Simulation summary

Formula, Case, Functional, Remark, "pre-modification mean ICOHP of the Cu-Cu back bonds that survive, at surface Cu that becomes bonded to 1 added S [eV]", "ICOHP_avg,after of retained Cu–Cu back bonds for surface Cu coordinated by 1 added S [eV]"
"initially bare Cu(111), after adsorbing 4.6 S per nm²", 0.66 nm² cell, r2SCAN+rVV10, from a provisional projection, -0.86, -0.77